According to optPBE-vdW, the (100) surface of Pb2Sn2S3Te [P-1] (20.7 Å film) (remark: doubtful: it includes the strain energy of another functional's geometry) has a surface energy of 0.46 J/m².

According to PBEsol, the CeIr₂Ge₂(100) surface [P4/nmm, No. 129] (4.2 Å thick film) has a surface energy of 1.43 J/m².

At the r2SCAN level, the BeCdSe₂(010) surface [Pmc2₁, No. 26] (13.9 Å thick film) shows a surface energy of 0.44 J/m².

According to MS0, the In₄GaAs₅(100) surface [I4̄, No. 82] (4.7 Å thick film) (remark: doubtful: it includes the strain energy of another functional's geometry) has a surface energy of 0.89 J/m².

At the MACE-MPA-0 (machine-learned potential) level, the CrPd₂Au₆(100) surface [C2/m, No. 12] (11.5 Å thick film) (remark: not the ground state) shows a surface energy of 0.90 J/m².

At the PBEsol level, the Ti₂RuNiGe₂(110) surface [Pmn2₁, No. 31] (9.7 Å thick film) shows a surface energy of 2.11 J/m².

According to r2SCAN+SOC, the InGa₂Al₂Sb₅(010) surface [Cm, No. 8] (4.4 Å thick film) (remark: doubtful: it includes the strain energy of another functional's geometry) has a surface energy of 0.46 J/m².

At the PET-OMat-S (machine-learned potential) level, the Zr₂ZnN(112̄0) surface [R3̄m, No. 166] (4.9 Å thick film) shows a surface energy of 1.71 J/m².

At the HSE06 level, the (100) surface of In3Al2P3As2 [Imm2] (4.1 Å film) shows a surface energy of 0.56 J/m².

According to HSE06, the ZrPd₅Ag₂(100) surface [I4/mmm, No. 139] (10.1 Å thick film) (remark: doubtful: it includes the strain energy of another functional's geometry) has a surface energy of 1.44 J/m².

At the HSE06 level, the Na₃Sr₂CaSb₂Bi(010) surface [Amm2, No. 38] (20.9 Å thick film) (remark: doubtful: it includes the strain energy of another functional's geometry) shows a surface energy of 0.64 J/m².

According to HISS, the La₂Pt₃NiIn₂(112̄0) surface [P3m1, No. 156] (4.6 Å thick film) (remark: doubtful: it includes the strain energy of another functional's geometry) has a surface energy of 1.08 J/m².